Simulation summary

crystal & space group & case & method & remark & result \\
\hline
diffusion of the pair of substitutional As and a vacancy on Si sites along the Σ5 (001) twist grain boundary in diamond-cubic Si & - & charge 0 & r²SCAN & not checked against measurements & segregation energy from the same defect in bulk Si (negative if bound) -2.06 eV \\
unsupported 6-cation-layer Hf$_{0.5}$Zr$_{0.5}$O$_{2}$ ($\bar{1}$11) slab cleaved from the monoclinic P21/c phase & - & Hf and Zr in alternate planes, with 2 H2O taken up on each face, doped with 2 La for Hf and 1 O vacancy per 44 Å² cell, dopants in the outermost cation layer at the face with the higher vacuum level before doping & one-shot HSE06 on r2SCAN+rVV10 orbitals and geometries & not checked against measurements; includes a lasting rearrangement of the host & solution energy (taking up hexagonal La2O3 and giving off monoclinic HfO2) -0.215 eV per La \\
reaction Sc(Me-amd)Cp2* → Sc(CH3NC(CH3)NCH2)Cp2* + H* on Al/Sc-terminated Al3Sc(111) precovered with 2.5 CH3CH(CH2)CH3 per nm² & - & 2.03 nm² cell, Me-amd: N,N'-dimethylacetamidinate & harmonic transition-state theory on r2SCAN+rVV10//rev-vdW-DF2 & the same calculation in rev-vdW-DF2 missed its lab check on clean surfaces' barriers; may be too fast, as any rise to the separated fragments isn't counted & log10 of the forward rate constant in s⁻¹ (200 °C) -0.8; log10 of the forward rate constant in s⁻¹ (300 °C) 1.6; log10 of the forward rate constant in s⁻¹ (400 °C) 3.2 \\
Re_3/β-Mo$_{2}$N(001) (bare surface) & - & lowest heaped or upright form & PBEsol & the heaped form may be barely stable, or a saddle & shortest Re-Re distance within the cluster 2.31 Å; shortest distance to a surface Mo atom 2.40 Å; net Bader charge on the cluster -0.51 e; net Hirshfeld spin moment on the cluster 0.8 μB; adhesion energy against the free cluster frozen in this shape (positive if bound) 10.04 eV \\
Nb$_{2}$O$_{5}$ glass & - & reaction Nb-O + HBr → Nb-Br + H-O of one molecule with one Nb-O bond, at one 3.39 Å bond picked for a low transition state, with the attacked Nb bonded to 5 O, and the leaving O to 2 Nb at angles of 113° and 134° to the bond & r2SCAN+rVV10 & a learned potential made the glass; the molecule falls apart with no barrier; the attacked bond doesn't fully break & calculated gap of the cell at Γ (in the product) 2.39 eV \\
the reaction Rh(C2H4)2(acac)* → Rh(CH3C(O)CHC(CH2)O)(C2H4)2* + H* on Rh(211) precovered with 5.6 Al per nm² & - & 1.78 nm² cell, acac: acetylacetonate & rev-vdW-DF2 & - & C-H distance in the transition state (breaking bond) 1.47 Å; magnitude of the transition state's imaginary frequency (rigid slab) 901 cm-1; net Bader charge on the adsorbate in the transition state -1.51 e; zero-point correction to the forward barrier -0.21 eV \\
COOH adsorbed on Ru(0001) with a precoverage of 5.9 CO nm⁻² & - & 1.02 nm² cell & RPBE//rev-vdW-DF2 & the same calculation in rev-vdW-DF2 missed its lab check on clean surfaces & formation energy (against H2O(g), CH4(g) and H2(g)) 2.23 eV; change in adsorption energy from the clean surface (positive if weaker) 0.36 eV \\
interstitial H near the GeO$_{2}$/Ge(111) interface & - & 1.2 Å into the amorphous GeO2 from interface 1, bonded to 1 O at charge +1, bonded to 1 O at charge -1 & r²SCAN & one site in one model; a metastable level in HSE06; the H stays a proton, with its electrons on the stack's own atoms; the same calculation in HSE06 missed its lab check & transition level above valence band of Ge (0/-1) 0.21 eV \\
Mo$_{3}$Si growth on the Si-terminated Mo$_{3}$Si(110) surface by thermal ALD with sequential pulses of Mo(N(CH$_{3}$)$_{2}$)4 and then Si$_{3}$H$_{8}$ & - & doses: 10 Pa for 2 s then 100 Pa for 10 s, with 5 s purges & a mean-field microkinetic model on rev-vdW-DF2 (worse than guessing on published processes) & this model missed its lab check; growth from the precursor alone may be false; the model has no sink for the precursor's carbon, so any that stays limits growth; saturation is unsure, as dense layers rebuild the surface; unlimited, CVD-like growth from an endless supply of gas, off the film's composition, with solid C favoured; the precursor alone deposits more if its residues can form a compound & net Mo growth per cycle (200 °C) 0.21 atoms/nm²; net Si growth per cycle (200 °C) 0.43 atoms/nm² \\
AlN:Zn,Zr (16.7 and 16.7 cat%, respectively), layered hexagonal structure with the layers fixed flat & - & clamped to the wurtzite phase's (0001) plane at -3% biaxial strain, one quasi-random Al32Zn8Zr8N48 cell & r2SCAN+rVV10 & not checked against measurements & lattice constant a 3.124 Å; lattice constant c 5.014 Å \\
Ir & Fm$\bar{3}$m & tungsten atoms randomly occupying iridium lattice sites, 5.8 per 100 lattice sites, atoms at rest, averaged over directions & r2SCAN + Kubo-Greenwood on PBEsol geometries & spin-orbit coupling, which is left out, would probably raise it & residual resistivity 13.6 μΩ cm; residual resistivity per defect concentration 2.4 μΩ cm per % of sites \\
AlN(10$\bar{1}$0) fully covered with Al-OH and N-H groups (one OH per top Al, one H per top N) & - & surface O atom (bonded to W of the adsorbate; accepting an H bond from O; 1.6 Å above the adsorbate-free surface's top heavy atom) beside reacted WF6 (turned into F6OW (with O from the slab, on Al)), coverage 1.08 per nm² & r2SCAN+rVV10 & the surface is metastable, as it has a lower form; other products may be lower & bond length O-W (to the adsorbate) 1.72 Å; hydrogen-bond length from H to its acceptor (accepted from O) 1.72 Å \\
clean monoclinic ZrO$_{2}$(001) & - & ordered monolayer of the phosphonic acid C8H19O3P (R-PO(OH)2 → RPO3H* + H*, R = octyl, H* on a surface anion), 3.73 molecules per nm², 1 per cell & r2SCAN+rVV10 on rev-vdW-DF2 geometries & this kind of calculation missed its lab check; such changes were mostly too negative; the surface may rebuild to a lower form & change in work function on coating (the step in the vacuum level, with no band bending) -1.14 eV \\
amorphous GeSe & - & reaction Ge-Se + H2 → Ge-H + H-Se of one molecule with one Ge-Se bond, at one 2.38 Å bond picked as typical, with the attacked Ge bonded to 2 Se and 2 Ge, and the leaving Se to 2 Ge at an angle of 105° to the bond & rev-vdW-DF2 on r2SCAN+rVV10 geometries & not checked against measurements; a learned potential made the glass & energy of the molecule beside the bond before it reacts (relative to the free gas and the empty glass) 0.59 eV \\
Hf$_{0.5}$Zr$_{0.5}$O$_{2}$ in the polar orthorhombic Pca2_1 structure with N substituted on 3.12% and F on 3.12% of the anion sites & - & stress-free, one quasi-random Hf16Zr16O60N2F2 cell, uniform polarization reversal with the polar and spacer layers swapping roles & r2SCAN+rVV10 & not checked against measurements & switching barrier 77.5 meV per formula unit; energy of the reversed state relative to the start, with the dopants left in place 48.9 meV per formula unit; spontaneous polarization (half the charge switched along c) 49.8 μC/cm² \\
amorphous gallium-zinc oxide (1:5 Ga:Zn) & - & O atom (bonded to 4 Zn at 1.92 to 2.12 Å), defect-free, quenched sample 4 & r²SCAN & such values missed their lab check; a learned potential made the glass & quadrupole coupling C_Q of ¹⁷O 1.54 MHz; field-gradient asymmetry η 0.20 \\
Al & Fm$\bar{3}$m & W_Al-O_i pair, 108-site supercell, 3.44 Å apart, sharing 2 host neighbours, O beside 4 Al & RPBE on rescaled r2SCAN geometries & not checked against measurements; may not be converged with the k-mesh & binding energy (positive if they attract) -0.001 eV \\
monoclinic HfO2 & P21/c & Ba on Hf's site next to interstitial Li, in its lowest form at each charge & r²SCAN & not checked against measurements & lowest principal value of the elastic dipole (positive if it expands the crystal) (charge -1, Fermi level at the valence band top) 26.8 eV; middle principal value of the elastic dipole (positive if it expands the crystal) (charge -1, Fermi level at the valence band top) 32.9 eV; highest principal value of the elastic dipole (positive if it expands the crystal) (charge -1, Fermi level at the valence band top) 40.6 eV \\
NbAl$_{3}$ & I4/mmm & vacancy-mediated tantalum diffusion, on Al's site, paired with a vacancy of Al & PBEsol on r2SCAN geometries & not checked against measurements & solute-vacancy binding energy (positive if they attract) 0.41 eV \\
gaseous ZrCl4(thf) & - & name: tetrachloro(tetrahydrofuran)zirconium & G0W0@ωB97X-D3(BJ)//ωB97X-D3(BJ) & not checked against measurements & binding energy of occupied level 19 (counted from the highest, with levels of like energy grouped) 20.9 eV; binding energy of occupied level 20 (counted from the highest, with levels of like energy grouped) 23.9 eV; binding energy of occupied level 21 (counted from the highest, with levels of like energy grouped) 24.2 eV; binding energy of occupied level 22 (counted from the highest, with levels of like energy grouped) 24.3 eV; binding energy of occupied level 23 (counted from the highest, with levels of like energy grouped) 24.8 eV; binding energy of occupied level 24 (counted from the highest, with levels of like energy grouped) 26.1 eV \\
amorphous indium gallium zinc oxide with an atomic ratio of In:Ga:Zn = 1:4:1 & - & Ga atom (neighbours O at 1.82, 1.86, 1.91 and 1.94 Å; nearest metal Ga at 3.03 Å; 3.27 Å from the defect) at interstitial H (charge +1; as a hydroxyl; nearest metals Ga at 2.4 Å, Ga at 2.4 Å, Ga at 2.8 Å, Zn at 2.9 Å and Ga at 3.0 Å) & r2SCAN ΔSCF & not checked against measurements; a learned potential made the glass; without the cell's charged background, about 0.2 eV higher per unit of positive charge & core-level Ga 2p binding-energy shift (relative to its element's mean in the defect-free film) 0.63 eV \\
alpha-Al2O3 & R-3c & Y on Al's site next to Zn on Al's site, charge 0, spin 1/2, about C1 symmetry, nucleus: Zn with 5 O at 1.90 to 2.24 Å, part of the defect, 2.42 Å from the atom with the most spin & HSE06 & the isotropic part lacks core polarization & isotropic ⁶⁷Zn hyperfine coupling a -14.5 MHz; axial ⁶⁷Zn hyperfine coupling b (A∥ = a + 2b) -2.40 MHz \\
amorphous indium-gallium oxide (1:2 In:Ga) & - & In atom (bonded to 6 O at 2.11 to 2.28 Å), defect-free, quenched sample 6 & HSE06 on r2SCAN geometries & such values missed their lab check, which had only other elements; a learned potential made the glass & quadrupole coupling C_Q of ¹¹⁵In 193 MHz \\
ordered Hf$_{0.5}$Zr$_{0.5}$O$_{2}$ & Pc & magnesium substitutional on hafnium complexed with a tantalum substitutional on hafnium (MgHf–TaHf), polar orthorhombic phase, Hf and Zr in alternate (001) planes, charge 0, spin 1/2, about C1 symmetry, nucleus: Zr with 7 O at 2.02 to 2.28 Å, 2.28 Å from the atom with the most spin & HSE06 & the isotropic part is numerically unsure by about 3 MHz; the isotropic part lacks core polarization & principal ⁹¹Zr hyperfine value (smallest in size) 9.33 MHz; principal ⁹¹Zr hyperfine value (middle in size) 9.91 MHz; principal ⁹¹Zr hyperfine value (largest in size) 10.1 MHz \\